1. Cu3 supported on H-capped Si(111), with a single H atom per top-layer Si atom, putative global minimum, unreacted with the surface: DFT-PBEsol (remark: the same calculation in r2SCAN+rVV10 missed its lab check; rests on an intact structure that is metastable against reacting with the surface) energy per atom relative to the bulk metal 1.58 eV, binding energy per atom against free atoms (positive if bound) 2.49 eV